First-principles data

Task: estimate the PBEsol result for a Sr2Au(001) slab (Pnnm, no. 58) (slab thickness = 11.2 Å).
Answer: work function 2.8 eV

Q: What does r2SCAN give for a TaRu2In(110) slab (P4/mmm, no. 123) (slab thickness = 4.5 Å)?
A: The work function is 4.6 eV.

Q: What does EV93 give for a MgHg2Se3(100) slab (Imm2, no. 44) (slab thickness = 6.5 Å)?
A: The E_vac − E_CBM is 3.7 eV.

Q: What does MGGAC give for PbFe2P4O14 (P-1) (remark: not the ground state)?
A: The highest spin moment of any atom is 4.304 μB.

Task: estimate the SevenNet-l3i5 (machine-learned potential) result for a Mg3In2Ga(010) slab (Cmmm, no. 65) (slab thickness = 6.8 Å).
Answer: surface energy σ 0.5 J/m²

Task: estimate the HISS result for a neutral Sr monovacancy (9-fold site) in Sr5Au2Ga (Fmmm, no. 69) (calculated in a cell of 32 atoms).
Answer: DOS near EF (about ±0.4 eV) 0.565 states/eV per atom

Q: What does MS-PBEl give for B substituting for C (next to 3 Hf and 3 V) in Hf2VC3 (P-3m1) (1 in 12)?
A: The DOS near EF (about ±0.4 eV) is 0.312 states/eV per atom.

Q: What does PET-OMAD-S (machine-learned potential) give for Cs2Y2S3Te (P3m1)?
A: The lowest zone-center optical phonon frequency (negative if imaginary) is 38.39 1/cm.